formula	symmetry	functional	remark	result
Zn₃V₂Nb	C2/m	DFT (PBEsol)	without LO-TO splitting	ω_max(Γ) 269 cm-1
LaNi4Cu	F-43m	DFT (PBEsol)	-	lowest zone-center optical phonon frequency (negative if imaginary) 89.43 cm-1